{"formula": "intergranular hydrogen diffusion along the Σ3(112)[1-10] symmetrical tilt boundary in fcc aluminum", "xc": "RPBE", "remark": "the same calculation in r2SCAN missed its lab check", "hydrogen interstitial migration energy in the [1-10] direction [eV]": 0.09, "hydrogen interstitial migration energy in the [11-1] direction [eV]": 0.26}
{"formula": "cyclo[C(CH3)(SiI)CHCHCHCH]* → cyclo[C(CH3)(Si)CHCHCHCH]* + I* step on ZrSi2(021) (Si termination, axes c < a < b)", "xc": "harmonic transition-state theory on r2SCAN+rVV10//rev-vdW-DF2", "remark": "the same calculation in rev-vdW-DF2 missed its lab check on barriers", "log₁₀ of the forward rate constant kf (s⁻¹) at 200 °C": 10.4, "log₁₀ of the forward rate constant kf (s⁻¹) at 300 °C": 11.1, "log₁₀ of the forward rate constant kf (s⁻¹) at 400 °C": 11.6, "log10(k_rev/s⁻¹) at 300 °C, per site at unit coverages": 0.4}